Simulation summary

HSE06 run on CsTlIn₂ICl₃ (Pm, #6), constrained to the RbTlIn₂ICl₃ lattice finished: computed minimum direct energy gap = 2.764 eV